DFT results

Cu2CdSnSeTe3 [Cm, no. 8] by PBEsol -> density of electronic states g(E) within roughly 0.2 eV on either side of the Fermi level 0.063 states/eV per atom, Voigt–Reuss–Hill shear modulus 19.92 GPa, polycrystalline Young's modulus (Hill) 53.18 GPa, Voigt-Reuss-Hill Poisson ratio ν_VRH 0.335, isotropic aggregate VP 3.633 km/s, aggregate shear-wave velocity VS 1.810 km/s
ZrPd2Ga [Fm-3m] by PBEsol -> density of electronic states g(E) within roughly 0.2 eV on either side of the Fermi level 0.669 states/eV per atom, mean magnitude of the group velocity on the Fermi surface 3.855 10⁵ m/s